LDA predicts that Sn₂GeSi in R3m (-3% uniaxial strain along [0001], other dimensions held) has a density of states within about 0.2 eV of the Fermi level of 0.188 states/eV per atom and a uniaxial stress, positive in tension of -3.679 GPa.
r²SCAN gives Sb₂O₃ (diantimony trioxide) in P4₂/mcm (on the lattice of Y2O3) (remark: doubtful) a density of states within about 0.2 eV of the Fermi level of 0.080 states/eV per atom.
r²SCAN predicts that CuMgPCl in Pmm2 has a density of states within about 0.2 eV of the Fermi level of 0.239 states/eV per atom and a mean Fermi velocity of 4.700 10⁵ m/s.
LDA predicts that cubic zirconium mononitride has a density of states within about 0.2 eV of the Fermi level of 0.319 states/eV per atom and a mean Fermi velocity of 10.56 10⁵ m/s.
rVV10+SOC gives GaInAu₂O₄ in C2/m (-1% uniaxial strain along [001]) a density of states within about 0.2 eV of the Fermi level of 0.151 states/eV per atom.
PBEsol+D3(BJ) predicts that Hg₃PSb in Pmm2 has a density of states within about 0.2 eV of the Fermi level of 0.338 states/eV per atom.
GFN1-xTB (tight binding) gives SnSi₃C₆ in R3m (on the lattice of GeSi3C6) a density of states within about 0.2 eV of the Fermi level of 0.456 states/eV per atom.
PBE predicts that HNiS₂ in Cmcm has a density of states within about 0.2 eV of the Fermi level of 0.300 states/eV per atom.
PBEsol gives Ni₂PdAgSi₄ in Pm a density of states within about 0.2 eV of the Fermi level of 0.336 states/eV per atom.
r2SCAN+rVV10 gives α-stannous oxide in P4/nmm (-0.75% biaxial strain in the (001) plane) a density of states within about 0.2 eV of the Fermi level of 0.044 states/eV per atom, an energy relative to the unstrained cell of 1.308 meV/atom and a mean in-plane stress, positive in tension of -1.465 GPa.
PBE predicts that Sn₂NiCo in P4/mmm has a density of states within about 0.2 eV of the Fermi level of 0.741 states/eV per atom, a mean Fermi velocity of 3.507 10⁵ m/s, a spin polarisation near the Fermi level of -40.67 %, a largest spin moment on one atom of 0.520 μB, a Drude plasma energy (mean over directions) of 4.761 eV and a Drude plasma energy (in the basal plane) of 4.814 eV.
PBE gives a sheet of TiSSe (on the lattice of ReSSe) a density of states within about 0.2 eV of the Fermi level of 0.748 states/eV per atom.
r²SCAN gives ZnPdMgCa₂ in Imm2 a density of states within about 0.2 eV of the Fermi level of 0.545 states/eV per atom.
LDA (VWN) gives VSn2S6 in P-3m1 (+3% uniaxial strain along [0001]) a density of states within about 0.2 eV of the Fermi level of 0.286 states/eV per atom, a spin polarisation near the Fermi level of 89.61 % and a largest spin moment on one atom of 1.050 μB.
WC gives Nb₂TaCN₂ in P6̄m2 (+4.5% biaxial strain in the (0001) plane) a density of states within about 0.2 eV of the Fermi level of 0.447 states/eV per atom.
PBEsol gives ZrOTe in P4̄m2 (remark: doubtful) a density of states within about 0.2 eV of the Fermi level of 0.258 states/eV per atom.